With WC, we obtain for Rb2MgH4 (I4/mmm, No. 139) a formation enthalpy of -0.38 eV per atom.

Calculations on In2Ga3NAs4 (R3m, No. 160) (ε_biax = +2% in the (0001) plane) with HSE06 yield a mean atomic volume of 23.1 A^3/atom.